1. Ag2BeGeSe4 (I-4): r2SCAN ωLO,max 480 cm^-1
2. CdBeS2 (Pmc21): r2SCAN ωLO,max 610 cm^-1
3. Li6Zr6HCl18 (P1): r2SCAN and HSE06 ωLO,max 814 cm^-1
4. SiO2 (C222_1): r2SCAN ωLO,max 1283 cm^-1
5. BiCuSF2 (Cmcm): r2SCAN ωLO,max 453 cm^-1
6. calcium bismuth oxide (CaBi2O6) (P-31m): r2SCAN ωLO,max 595 cm^-1
7. CsMoP2O7 (P2_1/c): r2SCAN+U and HSE06 ωLO,max 1265 cm^-1
8. AlSiP3 (Pnma): r2SCAN ωLO,max 508 cm^-1
9. barium strontium oxide (Ba3SrO4) (Cmmm): r2SCAN ωLO,max 423 cm^-1
10. ZnWF6 (R-3): r2SCAN+U and HSE06 ωLO,max 638 cm^-1
11. MoOF3 (Cm): r2SCAN+U+rVV10 and HSE06 ωLO,max 960 cm^-1
12. lithium tantalum oxide (Li7TaO6) (R3): r2SCAN ωLO,max 797 cm^-1
13. barium neodymium niobium oxide (Ba2NdNbO6) (C2/m): r2SCAN ωLO,max 678 cm^-1
14. Cu2InAlSeS3 (P1): r2SCAN ωLO,max 447 cm^-1
15. K2Zn2Si8O19 (C2): r2SCAN ωLO,max 1232 cm^-1
16. CaP2N4 (Cc): r2SCAN ωLO,max 1246 cm^-1